Simulation summary

We ran Stillinger-Weber (force field) on a sheet of WSSe (isotropic in-plane strain of +1.6%) (remark: without LO-TO splitting) and found that its highest Γ-point phonon frequency is 483 cm^-1.